Q: What does r2SCAN give for Ba1 Ge2 Ni1 Ru1 (I-4m2)?
A: The formation enthalpy is -0.53 eV/atom.

Q: What does MACE-MPA-0 (machine-learned potential) give for Co1 Ni1 Rh6 (P4/mmm) (superlattice, 1/1 stacking)?
A: The K_0 is 252 GPa.

Task: estimate the HSE06 result for ZrRu2Ge2 (I4/mmm).
Answer: average DOS within approximately ±0.4 eV of the Fermi level 0.281 states/eV per atom

Task: estimate the PBEsol result for Ni1 Pt1 Ru1 V1 (Pmmm).
Answer: formation enthalpy -0.32 eV/atom

Task: estimate the PBEsol+DMFT result for Ba1 Fe1 La2 (R3m).
Answer: maximum long-time d-shell magnetic moment in the paramagnetic phase 0.692 μ_B, maximum equal-time d-shell moment 1.847 μ_B and mass enhancement m*/m 1.320

Q: What does HSE12s give for a sheet of SrH2S2 (two layers, parallel, H over S)?
A: The ionization potential (IP) is 6.01 eV.

Task: estimate the PET-MAD-S 1.6 (machine-learned potential) result for MoWO6 (P3) (1 + 1 superlattice).
Answer: G_H 58.55 GPa, E_Hill 143.3 GPa, largest normal-mode wavenumber at the simulation cell's Brillouin-zone center 972.6 1/cm, VRH Poisson's ratio 0.224, polycrystalline longitudinal elastic wave velocity v_l 5.065 km s⁻¹ and shear sound speed (polycrystalline) 3.020 km s⁻¹

Q: What does PET-OMAD-S (machine-learned potential) give for Bi1 Sb1 Sc3 Te1 (P2/c) (superlattice, 2/2 stacking)?
A: The G_H is 38.61 GPa, the E_Hill is 97.96 GPa, the VRH Poisson's ratio is 0.269, the polycrystalline longitudinal elastic wave velocity v_l is 4.309 km s⁻¹, the shear sound speed (polycrystalline) is 2.424 km s⁻¹ and the Debye temperature from elastic wave velocities is 274.7 K.

Q: What does BEEF-vdW give for a 2D slab of F2 Np1 O2?
A: The calculated E_g is 0.25 eV.

Task: estimate the r2SCAN result for Ga2 Ni3 Ta1 (P4/mmm).
Answer: V/N 12.6 Å3/atom

Task: estimate the r2SCAN result for La2S3 (P21/m).
Answer: E_onset (α = 10 μm⁻¹) 3.052 eV, R at 589 nm 22.59 %, refractive index at 589 nm 2.811, absorption index k at 589 nm 0.041, refractive index at 193 nm 2.175 and absorption index k at 193 nm 1.860
When La2S3 (γ, Th3P4-defect structure, I-43d) is measured, the refractive index is 2.8 (at 550 nm).

Q: What does r2SCAN give for Ag3 Cu3 Pt2 (R-3m) (superlattice, 1/1 stacking)?
A: The volumetric mass density is 12.74 g/cm3, the average nearest-neighbor distance ⟨d_NN⟩ is 2.738 angstrom, the lattice parameter a is 5.532 angstrom, the lattice parameter c is 13.34 angstrom, the avg. distance from Cu to its 12 NNs is 2.752 angstrom and the avg. distance from Ag to its 12 NNs is 2.752 angstrom.

Q: What does LDA give for Ge1 S1 Se1 (P-4m2) (superlattice, 2/2 stacking)?
A: The R at 589 nm is 30.49 %, the refractive index at 589 nm is 3.424, the absorption index k at 589 nm is 0.362, the refractive index at 193 nm is 1.785 and the absorption index k at 193 nm is 2.040.

Q: What does MACE-MPA-0 (machine-learned potential) give for NiPtAl4 (P4/mmm) (1 + 1 superlattice)?
A: The V/N is 16.4 Å3/atom.

Q: What does PET-MAD-S 1.6+D3(BJ) (machine-learned potential) give for a 2D slab of ordered Ga0.5Al0.5Se0.5S0.5 (bilayer, 180° twist, Se on top of S)?
A: The bilayer binding energy is 0.183 J m-2.

Q: What does PBEsol+D3 give for a 2D slab of Hg1 Se2 Sn1 (bilayer, 180° twist, Se on top of Sn)?
A: The calculated E_g is 0.00 eV.